DFT results

* Ni7Fe [P4/mmm, no. 123], neutral Ni_Fe, 32-atom cell, Ni-rich: GGA-PBEsol defect formation enthalpy ΔH_f 0.0 eV